Computed values

[HSE06-D3(BJ)//r²SCAN+rVV10] otherwise clean Si(001)-2×1 with in-plane strain ε∥ = +1.5%, reaction Cl* + H* → HCl(g) (recombinative desorption) at the two atoms of one dimer (Si-Cl and Si-H), 2.44 nm² supercell (remark: r2SCAN+rVV10 missed its lab check on barriers; a lower path may exist; no saddle was found): forward activation energy = 2.86 eV, overall activation energy, largest rise from any state to a later one, with desorption included = 2.86 eV
[r²SCAN+rVV10] hydroxylated α-cristobalite SiO₂(101) with 4.9 single silanols per nm², reaction O-SiPh(OMe)2* + H2O → O-Si(OH)(OMe)2* + C6H6 (co-reactant's ligand exchange; following O-H* + SiPh(OMe)3 → O-SiPh(OMe)2* + MeOH; the grafted Si is bonded to one O of the surface), 1.63 nm² supercell (remark: this method missed its lab check on barriers): ΔE‡ (from the adsorbed state) = 2.08 eV, saddle-point energy relative to the separated reactants = 1.31 eV, energy barrier of the reverse surface reaction, from adsorbed products = 2.55 eV